Simulation summary

Calculations on Ca2MgPt4Ge3 [#115] with DFT-LDA yield an electronic density of states near the Fermi level (within about 0.2 eV) of 0.586 states/eV per atom.